Simulation summary

When hexagonal monocalcium aluminate is calculated with r²SCAN, the phonon mean free path at 50% cumulative lattice thermal conductivity at 300 K (BTE, r2SCAN) is 17.5 nm, the average LTC at 300 K excluding isotope scattering, from r2SCAN Boltzmann transport calculations is 2.51 W/(m K) and the four-phonon scattering fraction for heat-carrying modes at 300 K from the Boltzmann transport equation with r2SCAN is 14.9 %. We ran phonons alone in r2SCAN, at 300 K on Sc6GeSe5 (space group No. 12) and found that its r2SCAN electron mean free path at 300 K, including any spin-orbit correction is 5.5 nm and its intrinsic (phonon-limited) resistivity ρ at 300 K is 29.57 uOhm cm. We ran r2SCAN+rVV10 on CoRa2O3 (space group No. 71) (remark: without LO-TO splitting) and found that its ω_max(Γ) is 518 cm^-1. We ran Meep, on r2SCAN on TcSi (space group P213) and found that its wire-grid extinction ratio (ER) at λ = 365 nm is 35.6 dB and its transmission of the wire grid at 365 nm is 64 %. As measured, Cu3(AsO4)2 (P21/c) has a formation enthalpy of -1522.6 kJ/mol (298 K). We ran r2SCAN+U on α-copper(II) arsenate (space group No. 14) and found that its ΔH_f is -1.18 eV/atom. We ran r2SCAN+U on MoLaO3 (space group No. 62) and found that its thermal-conductivity-weighted median phonon mean free path Λ_50 at 300 K (Boltzmann transport, r2SCAN with Hubbard U) is 40.3 nm and its 4-phonon to total scattering rate ratio τ_4ph⁻¹/τ_tot⁻¹ for heat-carrying modes (phonon BTE, r2SCAN+U, 300 K) is 8.0 %. We ran Boltzmann equation in r2SCAN on Ga5As3Te3 (space group No. 8) (temperature: 300) and found that its Tr(κ_L)/3 at 300 K from DFT (r2SCAN) and the Boltzmann transport equation is 8.17 W/(m K), its minimum principal component of κ_ph(300 K) from the BTE at the r²SCAN level is 7.29 W/(m K), its max-to-min anisotropy ratio of the phonon thermal conductivity at 300 K from r²SCAN BTE calculations is 1.19, its mean fractional phonon linewidth ⟨Γ/ω⟩ at T = 300 K from r²SCAN is 0.7 % and its relative coherence contribution to the lattice thermal conductivity at 300 K (r2SCAN) is 0.81 %. We ran r2SCAN+rVV10 on the Bi2ZnSr(105) surface (space group No. 139) and found that its work function φ is 3.71 eV.